{"formula": "AgSeO3", "sg": "No. 11", "xc": "HSE06 hybrid DFT", "remark": "doubtful", "conduction-band effective mass [m0]": 1.68}
{"formula": "Zn6SSe2Te3", "sg": "No. 39", "xc": "DFT (PBEsol)", "conduction-band effective mass [m0]": 0.10}
{"formula": "Sr2AgO2I", "sg": "R-3m", "case": "on the lattice of Sr2AgO2Br", "xc": "HSE06 hybrid DFT", "conduction-band effective mass [m0]": 0.81}
{"formula": "Li2SiSeO6", "sg": "No. 146", "xc": "mBEEF", "conduction-band effective mass [m0]": 0.97}
{"formula": "monoclinic tungsten trioxide", "sg": "No. 14", "case": "strained +1.5% in shear between [010] and [001]", "xc": "HSE06 hybrid DFT", "conduction-band effective mass [m0]": 0.41, "expt.": "unstrained WO3 (P21/c): electron mass 0.9 m_e (298 K, approximate value)"}
{"formula": "SnGeO4", "sg": "Cmmm", "xc": "r2SCAN meta-GGA", "conduction-band effective mass [m0]": 0.22}
{"formula": "C12H12N2Te2", "sg": "No. 2", "case": "at 2 GPa", "xc": "TASK", "conduction-band effective mass [m0]": 0.98}
{"formula": "Kr (krypton)", "sg": "No. 225", "case": "+3% equibiaxial strain in (111), other strain components zero", "xc": "DFT-LDA", "conduction-band effective mass [m0]": 0.53, "expt.": "unstrained Kr (solid, Fm-3m): electron mass 0.5 m_e (from Wannier series of methyl iodide impurity, impurity absorption spectra)"}